Computed values

| Crystal | Space group | Theory | Result |
|---|---|---|---|
| orthorhombic TiMnAs | Pnma | r²SCAN | intraband plasma frequency 1.84 eV; root-mean-square Fermi velocity 2.73 ×10⁵ m/s; resistivity–mean free path product (ρλ) 41.8 ×10⁻¹⁶ Ω m²; lowest Drude plasma frequency 1.68 eV; Drude plasma energy (maximum over directions) 1.95 eV; ρλ along the most favorable axis 36.2 ×10⁻¹⁶ Ω m² |
| Y2HfGe2 | P4/mbm | r²SCAN | intraband plasma frequency 2.24 eV; root-mean-square Fermi velocity 2.73 ×10⁵ m/s; resistivity–mean free path product (ρλ) 29.2 ×10⁻¹⁶ Ω m²; lowest Drude plasma frequency 1.58 eV; Drude plasma energy (maximum over directions) 2.51 eV; ρλ along the most favorable axis 24.9 ×10⁻¹⁶ Ω m² |
| monoclinic Y2Pd3Cu2 | C2/m | r²SCAN | intraband plasma frequency 3.85 eV; root-mean-square Fermi velocity 4.93 ×10⁵ m/s; resistivity–mean free path product (ρλ) 17.5 ×10⁻¹⁶ Ω m²; lowest Drude plasma frequency 3.24 eV; Drude plasma energy (maximum over directions) 4.36 eV; ρλ along the most favorable axis 14.0 ×10⁻¹⁶ Ω m² |
| monoclinic La3Rh7As4 | C2/m | r²SCAN | intraband plasma frequency 2.36 eV; root-mean-square Fermi velocity 2.47 ×10⁵ m/s; resistivity–mean free path product (ρλ) 23.5 ×10⁻¹⁶ Ω m²; lowest Drude plasma frequency 2.17 eV; Drude plasma energy (maximum over directions) 2.63 eV; ρλ along the most favorable axis 18.7 ×10⁻¹⁶ Ω m² |
| monoclinic Ca3IrGa3 | C2/m | r²SCAN | intraband plasma frequency 2.79 eV; root-mean-square Fermi velocity 3.27 ×10⁵ m/s; resistivity–mean free path product (ρλ) 22.2 ×10⁻¹⁶ Ω m²; lowest Drude plasma frequency 1.81 eV; Drude plasma energy (maximum over directions) 3.55 eV; ρλ along the most favorable axis 14.7 ×10⁻¹⁶ Ω m² |
| hexagonal Hf6RuIn2 | P-62m | r²SCAN | intraband plasma frequency 3.18 eV; root-mean-square Fermi velocity 2.83 ×10⁵ m/s; resistivity–mean free path product (ρλ) 15.8 ×10⁻¹⁶ Ω m²; lowest Drude plasma frequency 1.94 eV; Drude plasma energy (maximum over directions) 4.77 eV; ρλ along the most favorable axis 8.29 ×10⁻¹⁶ Ω m² |
| monoclinic Y2Sc3Pt4 | P21/c | r²SCAN | intraband plasma frequency 2.20 eV; root-mean-square Fermi velocity 2.36 ×10⁵ m/s; resistivity–mean free path product (ρλ) 26.6 ×10⁻¹⁶ Ω m²; lowest Drude plasma frequency 1.98 eV; Drude plasma energy (maximum over directions) 2.39 eV; ρλ along the most favorable axis 24.7 ×10⁻¹⁶ Ω m² |
| tetragonal La2Rh3PdSi4 | P-4m2 | r²SCAN | intraband plasma frequency 3.89 eV; root-mean-square Fermi velocity 3.74 ×10⁵ m/s; resistivity–mean free path product (ρλ) 13.2 ×10⁻¹⁶ Ω m²; lowest Drude plasma frequency 2.39 eV; Drude plasma energy (maximum over directions) 4.46 eV; ρλ along the most favorable axis 10.2 ×10⁻¹⁶ Ω m² |
| tetragonal K2Mg5In3 | I4/mmm | r²SCAN | intraband plasma frequency 4.01 eV; root-mean-square Fermi velocity 7.77 ×10⁵ m/s; resistivity–mean free path product (ρλ) 24.3 ×10⁻¹⁶ Ω m²; lowest Drude plasma frequency 0.97 eV; Drude plasma energy (maximum over directions) 4.87 eV; ρλ along the most favorable axis 16.6 ×10⁻¹⁶ Ω m² |
| La2ScPt7P3 | I-4m2 | r²SCAN | intraband plasma frequency 3.01 eV; root-mean-square Fermi velocity 4.36 ×10⁵ m/s; resistivity–mean free path product (ρλ) 25.1 ×10⁻¹⁶ Ω m²; lowest Drude plasma frequency 1.90 eV; Drude plasma energy (maximum over directions) 3.43 eV; ρλ along the most favorable axis 19.3 ×10⁻¹⁶ Ω m² |
| tetragonal SrCuAuSn2 | I-4m2 | r²SCAN | intraband plasma frequency 5.52 eV; root-mean-square Fermi velocity 9.46 ×10⁵ m/s; resistivity–mean free path product (ρλ) 15.6 ×10⁻¹⁶ Ω m²; lowest Drude plasma frequency 5.10 eV; Drude plasma energy (maximum over directions) 6.29 eV; ρλ along the most favorable axis 13.1 ×10⁻¹⁶ Ω m² |
| cubic TaNi2Zn | Fm-3m | r²SCAN | intraband plasma frequency 4.41 eV; root-mean-square Fermi velocity 3.39 ×10⁵ m/s; resistivity–mean free path product (ρλ) 9.26 ×10⁻¹⁶ Ω m² |
| tetragonal NiPdCuGa | I-4m2 | r²SCAN | intraband plasma frequency 6.66 eV; root-mean-square Fermi velocity 8.88 ×10⁵ m/s; resistivity–mean free path product (ρλ) 9.96 ×10⁻¹⁶ Ω m²; lowest Drude plasma frequency 5.64 eV; Drude plasma energy (maximum over directions) 8.34 eV; ρλ along the most favorable axis 6.45 ×10⁻¹⁶ Ω m² |
| orthorhombic BaIrO3 (barium iridate) | Cmcm | r²SCAN | intraband plasma frequency 1.38 eV; root-mean-square Fermi velocity 1.74 ×10⁵ m/s; resistivity–mean free path product (ρλ) 49.2 ×10⁻¹⁶ Ω m²; lowest Drude plasma frequency 0.14 eV; Drude plasma energy (maximum over directions) 2.05 eV; ρλ along the most favorable axis 22.0 ×10⁻¹⁶ Ω m² |
| TaWMo | Fmm2 | r²SCAN | intraband plasma frequency 7.11 eV; root-mean-square Fermi velocity 8.31 ×10⁵ m/s; resistivity–mean free path product (ρλ) 8.66 ×10⁻¹⁶ Ω m²; lowest Drude plasma frequency 6.71 eV; Drude plasma energy (maximum over directions) 7.40 eV; ρλ along the most favorable axis 8.08 ×10⁻¹⁶ Ω m² |
| hexagonal HoZn5 | P63/mmc | r²SCAN | intraband plasma frequency 3.01 eV; root-mean-square Fermi velocity 4.93 ×10⁵ m/s; resistivity–mean free path product (ρλ) 28.9 ×10⁻¹⁶ Ω m²; lowest Drude plasma frequency 3.00 eV; Drude plasma energy (maximum over directions) 3.04 eV; ρλ along the most favorable axis 28.3 ×10⁻¹⁶ Ω m² |
| orthorhombic Y3Zn9Ge2 | Immm | r²SCAN | intraband plasma frequency 3.83 eV; root-mean-square Fermi velocity 5.85 ×10⁵ m/s; resistivity–mean free path product (ρλ) 20.8 ×10⁻¹⁶ Ω m²; lowest Drude plasma frequency 3.30 eV; Drude plasma energy (maximum over directions) 4.58 eV; ρλ along the most favorable axis 15.1 ×10⁻¹⁶ Ω m² |
| tetragonal Y3Co2Pt | P4/mmm | r²SCAN | intraband plasma frequency 4.58 eV; root-mean-square Fermi velocity 6.51 ×10⁵ m/s; resistivity–mean free path product (ρλ) 16.2 ×10⁻¹⁶ Ω m²; lowest Drude plasma frequency 4.22 eV; Drude plasma energy (maximum over directions) 4.76 eV; ρλ along the most favorable axis 14.6 ×10⁻¹⁶ Ω m² |
| orthorhombic Zr3PtC | Imma | r²SCAN | intraband plasma frequency 2.61 eV; root-mean-square Fermi velocity 3.61 ×10⁵ m/s; resistivity–mean free path product (ρλ) 28.4 ×10⁻¹⁶ Ω m²; lowest Drude plasma frequency 2.42 eV; Drude plasma energy (maximum over directions) 2.90 eV; ρλ along the most favorable axis 22.9 ×10⁻¹⁶ Ω m² |
| tetragonal CaMgIn2 | P4/mmm | r²SCAN | intraband plasma frequency 6.71 eV; root-mean-square Fermi velocity 9.71 ×10⁵ m/s; resistivity–mean free path product (ρλ) 11.2 ×10⁻¹⁶ Ω m²; lowest Drude plasma frequency 6.52 eV; Drude plasma energy (maximum over directions) 6.80 eV; ρλ along the most favorable axis 10.6 ×10⁻¹⁶ Ω m² |
| tetragonal BaLa2Zn | P4/mmm | r²SCAN | intraband plasma frequency 1.98 eV; root-mean-square Fermi velocity 2.56 ×10⁵ m/s; resistivity–mean free path product (ρλ) 35.9 ×10⁻¹⁶ Ω m²; lowest Drude plasma frequency 1.54 eV; Drude plasma energy (maximum over directions) 2.17 eV; ρλ along the most favorable axis 32.0 ×10⁻¹⁶ Ω m² |
| trigonal RbYCu2Sb2 | P-3m1 | r2SCAN+rVV10 | intraband plasma frequency 2.15 eV; root-mean-square Fermi velocity 4.91 ×10⁵ m/s; resistivity–mean free path product (ρλ) 60.6 ×10⁻¹⁶ Ω m²; lowest Drude plasma frequency 0.30 eV; Drude plasma energy (maximum over directions) 2.62 eV; ρλ along the most favorable axis 41.0 ×10⁻¹⁶ Ω m² |
| monoclinic Cu5Au2Zn5 | C2/m | r²SCAN | intraband plasma frequency 7.97 eV; root-mean-square Fermi velocity 11.2 ×10⁵ m/s; resistivity–mean free path product (ρλ) 8.97 ×10⁻¹⁶ Ω m²; lowest Drude plasma frequency 7.67 eV; Drude plasma energy (maximum over directions) 8.16 eV; ρλ along the most favorable axis 8.48 ×10⁻¹⁶ Ω m² |
| orthorhombic NiPTe | Pbcn | r2SCAN+rVV10 | intraband plasma frequency 1.87 eV; root-mean-square Fermi velocity 3.10 ×10⁵ m/s; resistivity–mean free path product (ρλ) 47.2 ×10⁻¹⁶ Ω m²; lowest Drude plasma frequency 1.70 eV; Drude plasma energy (maximum over directions) 2.02 eV; ρλ along the most favorable axis 41.2 ×10⁻¹⁶ Ω m² |